First-principles data

When a neutral fluorine vacancy in ReO3-type scandium(III) fluoride (32-atom supercell) is calculated with vdW-DF-cx, the calculated width of the largest electronic gap close to EF is 5.176 eV and the calculated energy separation between the highest filled and lowest empty states is 0.449 eV. When tin incorporated on the aluminum sublattice (site 3 of 4) in Al₄Se₃S in P3m1 (on 1 of 16 sublattice sites) is calculated with PBE+D3(BJ), the calculated width of the largest electronic gap close to EF is 0.999 eV and the calculated energy separation between the highest filled and lowest empty states is 0.000 eV. When a 2D slab of SnPtTeSSe₂ is calculated with DFT-HSE06, the calculated width of the largest electronic gap close to EF is 1.593 eV and the calculated energy separation between the highest filled and lowest empty states is 1.593 eV. When arsenic incorporated on the tellurium sublattice (site 4 of 4) in SnGeSb₄Te₈ in R3̄m (with 4.17% arsenic) is calculated with optB88-vdW, the calculated width of the largest electronic gap close to EF is 0.298 eV and the calculated energy separation between the highest filled and lowest empty states is 0.000 eV.